formula, symmetry, case, functional, remark, result, measured
CeBiTe, P4/nmm, -, PET-OMat-S (machine-learned potential), -, lowest optical phonon at the zone centre (negative if imaginary) 46.95 cm⁻¹, -
LaAgSeSO8, "P3m1, no. 156", -, SCAN, -, calculated smallest direct gap 3.009 eV, -
In2Si2P3Br3, -, "2D sheet, on the lattice of Al2Si2P3Br3", LDA, doubtful, electron affinity 4.45 eV, -
Mg3N2, "P-3m1, no. 164", -1.5% biaxial strain in the (11-20) plane, r²SCANh, -, calculated band gap 3.09 eV, "unstrained Mg3N2 (anti-bixbyite, Ia-3): band gap 2.8 eV"